DFT results

At the LDA level, a DyLaCdZn(110) slab (space group F-43m) (5.2 Å thin film) shows a surface energy of 1.0 J/m2.